Computed values

Q: What does DFT-LDA give for a (010) slab of SrPt2As2 (space group P2_1/c) (4.5 Å film)?
A: The DOS near E_F (about ±0.4 eV) is 0.448 states/eV per atom.

Q: What does MS-B86bl give for arsenic incorporated on the nitrogen sublattice (site 1 of 2) in Ta4CN3 (space group P-6m2) (1 in 12)?
A: The DOS near E_F (about ±0.4 eV) is 0.356 states/eV per atom.

Q: What does r2SCAN+rVV10 give for Pd substituting for Ni (site 1 of 5) in VNi14Ga (space group P4/mmm) (1 in 28) (remark: doubtful)?
A: The DOS near E_F (about ±0.4 eV) is 1.028 states/eV per atom, the spin polarization near E_F is -61.00 %, the total magnetic moment per cell is 12.3 μB and the largest atomic spin magnetic moment is 0.921 μB.

Task: estimate the vdW-DF2 result for nickel incorporated on the zinc sublattice (site 3 of 3) in MgLa2Zn4Si3 (space group P-4m2) (6.25% Ni).
Answer: DOS near E_F (about ±0.4 eV) 0.307 states/eV per atom

Task: estimate the r²SCAN result for lead incorporated on the bismuth sublattice in Bi2Pd (space group Pa-3) (1 in 16).
Answer: DOS near E_F (about ±0.4 eV) 0.466 states/eV per atom

Task: estimate the r²SCAN result for a neutral missing nitrogen atom (site 4 of 4) in Hf5VC2N4 (space group P3m1) (48-atom cell).
Answer: DOS near E_F (about ±0.4 eV) 0.296 states/eV per atom

Q: What does HSE give for cadmium incorporated on the aluminum sublattice (site 3 of 3) in NbIr4Al5 (space group P4/mmm) (1 in 20)?
A: The DOS near E_F (about ±0.4 eV) is 0.162 states/eV per atom.

Q: What does GGA-PBEsol give for cadmium incorporated on the palladium sublattice in Pd2B (space group Pnnm) (1 in 16)?
A: The DOS near E_F (about ±0.4 eV) is 0.247 states/eV per atom.

Task: estimate the r²SCAN result for LiRuO3 (space group C2/m).
Answer: DOS near E_F (about ±0.4 eV) 0.437 states/eV per atom, G_VRH 58.23 GPa, E_Hill 147.0 GPa and VRH Poisson's ratio 0.262

Q: What does r²SCAN give for a neutral ruthenium self-interstitial in La8RuIrPt2 (space group P2/m) (24-atom cell)?
A: The DOS near E_F (about ±0.4 eV) is 0.841 states/eV per atom.

Q: What does optB86b-vdW give for selenium incorporated on the tellurium sublattice (site 1 of 2) in ordered SnS1.5Te0.5 (space group P1) (1 in 4)?
A: The DOS near E_F (about ±0.4 eV) is 0.143 states/eV per atom.

Q: What does HSE give for germanium incorporated on the indium sublattice in TiAl3-type Pd3In (1 in 8)?
A: The DOS near E_F (about ±0.4 eV) is 0.280 states/eV per atom.

Q: What does HSE give for a neutral missing titanium atom (site 2 of 3) in HfTi3VN5 (space group Cm) (30-atom cell) (remark: doubtful: the cells may be in different spin or electronic states, so their differences needn't come from the stated change)?
A: The DOS near E_F (about ±0.4 eV) is 0.115 states/eV per atom and the total magnetic moment per cell is 4.002 μB.

Task: estimate the r²SCAN result for gold incorporated on the silver sublattice in Hf4CoAg (space group P4/mmm) (1 in 4).
Answer: DOS near E_F (about ±0.4 eV) 0.633 states/eV per atom, spin polarization near E_F -2.99 %, total magnetic moment per cell 4.105 μB and largest atomic spin magnetic moment 1.400 μB

Q: What does GGA-PBEsol give for a neutral Mo-on-Ta antisite (site 2 of 2) in Ta3Mo5 (space group Cmmm) (32-atom cell)?
A: The DOS near E_F (about ±0.4 eV) is 0.541 states/eV per atom.

Task: estimate the HISS result for Chevrel-phase SrMo6Se8.
Answer: DOS near E_F (about ±0.4 eV) 0.311 states/eV per atom

Task: estimate the HISS result for Sb substituting for Sn in Ag2La4HgSn (space group Pmmm) (1 in 4).
Answer: DOS near E_F (about ±0.4 eV) 0.711 states/eV per atom

Q: What does GGA-PBEsol give for Ba2AuIn4Ge3 (space group C222)?
A: The DOS near E_F (about ±0.4 eV) is 0.394 states/eV per atom.

Q: What does GGA-PBEsol give for a neutral missing zinc atom (14-fold site) in ScCu2Zn10 (space group P-1) (26-atom cell)?
A: The DOS near E_F (about ±0.4 eV) is 0.372 states/eV per atom.

Q: What does BLYP give for platinum incorporated on the ruthenium sublattice in YRu2Ga2B (space group P4/mmm) (1 in 8)?
A: The DOS near E_F (about ±0.4 eV) is 0.382 states/eV per atom.

Q: What does r²SCAN give for MoCoNiSi3 (space group Pm)?
A: The DOS near E_F (about ±0.4 eV) is 0.494 states/eV per atom and the formation energy referenced to the R3m phases of MoNi2Si3 and MoCo2Si3 is 27.72 meV per atom.

Q: What does r²SCAN give for a neutral ruthenium-on-nickel antisite in RuIr6Ni (space group P4/mmm) (32-atom cell)?
A: The DOS near E_F (about ±0.4 eV) is 0.954 states/eV per atom.

Q: What does GGA-PBEsol give for a neutral Sc interstitial in Sc6GeSe2S3 (space group C2/m) (36-atom cell)?
A: The DOS near E_F (about ±0.4 eV) is 0.490 states/eV per atom.

Q: What does GGA-PBEsol give for NbB3 (space group C2/c)?
A: The DOS near E_F (about ±0.4 eV) is 0.243 states/eV per atom, the G_VRH is 199.5 GPa, the E_Hill is 486.5 GPa and the VRH Poisson's ratio is 0.219.

Q: What does optB88-vdW give for Au substituting for Pd (4-fold site) in Y2Pd3AgAl4 (space group C222) (1 in 9)?
A: The DOS near E_F (about ±0.4 eV) is 0.608 states/eV per atom.

Task: estimate the rev-vdW-DF2 result for HfTiS2Se2 (space group C2/m).
Answer: DOS near E_F (about ±0.4 eV) 0.345 states/eV per atom

Task: estimate the GGA-PBEsol result for a neutral missing aluminum atom (next to 8 Al and 4 Cu) in CuAl7 (space group P1) (32-atom cell).
Answer: DOS near E_F (about ±0.4 eV) 0.360 states/eV per atom

Task: estimate the HSE result for nickel incorporated on the manganese sublattice (next to 4 Co and 4 Mn) in Mn2CoSn (space group F-43m) (1 in 16).
Answer: DOS near E_F (about ±0.4 eV) 0.247 states/eV per atom, spin polarization near E_F 2.73 %, total magnetic moment per cell 68.97 μB and largest atomic spin magnetic moment 3.932 μB

Task: estimate the HSE result for Ti3MoRh2 (space group P4/mmm).
Answer: DOS near E_F (about ±0.4 eV) 0.463 states/eV per atom

Task: estimate the DFT-LDA result for MnCoO4 (space group Imma).
Answer: DOS near E_F (about ±0.4 eV) 0.767 states/eV per atom, spin polarization near E_F -20.81 % and largest atomic spin magnetic moment 2.633 μB

Q: What does r²SCAN give for Ge substituting for In in Y6PtIn2 (space group P-62m) (1 in 6)?
A: The DOS near E_F (about ±0.4 eV) is 1.195 states/eV per atom.

Q: What does MGGAC give for Pb (space group I4_1/amd)?
A: The DOS near E_F (about ±0.4 eV) is 0.561 states/eV per atom.